| compound | case | method | remark | result |
|---|---|---|---|---|
| gas-phase reaction RhCp(CO)2 → RhCp(CO) + CO | - | r2SCAN-D4//PBE0-D3(BJ) | not checked against measurements; the program warned about an electronic state; a ground state's spin is unsure | BDE_298 252.9 kJ/mol |
| gas-phase reaction SbCl3(NCMe) → SbCl3 + MeCN | NCMe: acetonitrile | r2SCAN-D4//PBE0-D3(BJ) | not checked against measurements; a ligand is only loosely held | BDE_298 28.8 kJ/mol |
| the gas-phase reaction MoO2Cl2(PH3) → MoO2Cl2 + PH3 | - | r2SCAN-D4//PBE0-D3(BJ) | this method missed its lab check | BDE_298 19.2 kJ/mol |
| gas-phase reaction LuI3 → LuI2 + I | - | ωB97M(2)//PBE0-D3(BJ) | not checked against measurements | BDE_298 359.7 kJ/mol |
| gas-phase reaction AlHEt2 → AlHEt + Et | - | ωB97M-V//PBE0-D3(BJ) | not checked against measurements | BDE_298 327.9 kJ/mol; Δ$_r$G (298 K, 1 bar) 274 kJ/mol; Δ$_r$G (500 K, 1 bar) 235 kJ/mol; Δ$_r$G (700 K, 1 bar) 196 kJ/mol |
| gas-phase reaction ZnMe(NEtMe) → Zn(NEtMe) + Me | - | ωB97M-V//PBE0-D3(BJ) | this method missed its lab check | BDE_298 322.5 kJ/mol; Δ$_r$G (298 K, 1 bar) 277 kJ/mol; Δ$_r$G (500 K, 1 bar) 245 kJ/mol; Δ$_r$G (700 K, 1 bar) 212 kJ/mol |
| gas-phase reaction PH2 → PH + H | - | r2SCAN-D4//PBE0-D3(BJ) | - | BDE_298 320.7 kJ/mol |
| the gas-phase reaction BiMe2Cl → BiMe2 + Cl | - | CCSD(T)//PBE0-D3(BJ) | not checked against measurements | BDE_298 320.0 kJ/mol |
| the gas-phase reaction Si(OMe)3(Me-amd) → Si(OMe)2(Me-amd) + OMe | Me-amd: N,N'-dimethylacetamidinato | CCSD(T)//PBE0-D3(BJ) | not checked against measurements | BDE_298 466.3 kJ/mol |
| gas-phase reaction La(OiPr)3 → La(OiPr)2 + OiPr | - | CCSD(T)//PBE0-D3(BJ) | not checked against measurements | BDE_298 454.9 kJ/mol |
| gas-phase reaction Rh(MeCp)(cod) → Rh(MeCp) + cod | cod: 1,5-cyclooctadiene | ωB97M-V//PBE0-D3(BJ) | not checked against measurements; unsure, as CCSD(T) disagrees | BDE_298 338.6 kJ/mol; Δ$_r$G (298 K, 1 bar) 272 kJ/mol; Δ$_r$G (500 K, 1 bar) 225 kJ/mol; Δ$_r$G (700 K, 1 bar) 180 kJ/mol |
| the gas-phase reaction MoCl(NMe2)4 → Mo(NMe2)4 + Cl | - | ωB97M-V//PBE0-D3(BJ) | the functionals disagree widely | BDE_298 278.8 kJ/mol; Δ$_r$G (298 K, 1 bar) 244 kJ/mol; Δ$_r$G (500 K, 1 bar) 222 kJ/mol; Δ$_r$G (700 K, 1 bar) 199 kJ/mol |
| gas-phase reaction Al(acac)3 → Al(acac)2 + acac | acac: acetylacetonato | PBE0-D3(BJ) | not checked against measurements | BDE_298 406.0 kJ/mol; molar reaction entropy Δ_rS_m at 298 K and 1 bar 212 J/(mol K) |
| gas-phase reaction InI → In + I | - | ωB97M-V//PBE0-D3(BJ) | not checked against measurements; spin-orbit coupling is treated only roughly | BDE_298 295.6 kJ/mol; Δ$_r$G (298 K, 1 bar) 270 kJ/mol; Δ$_r$G (500 K, 1 bar) 252 kJ/mol; Δ$_r$G (700 K, 1 bar) 233 kJ/mol |
| gas-phase reaction SiF(NMe2)3 → Si(NMe2)3 + F | - | ωB97M-V//PBE0-D3(BJ) | - | BDE_298 686.5 kJ/mol; Δ$_r$G (298 K, 1 bar) 641 kJ/mol; Δ$_r$G (500 K, 1 bar) 610 kJ/mol; Δ$_r$G (700 K, 1 bar) 579 kJ/mol |
| gas-phase reaction InCl2(NC4H8) → InCl2 + NC4H8 | NC4H8: pyrrolidino | PBE0-D3(BJ) | not checked against measurements | BDE_298 207.3 kJ/mol; molar reaction entropy Δ_rS_m at 298 K and 1 bar 176 J/(mol K) |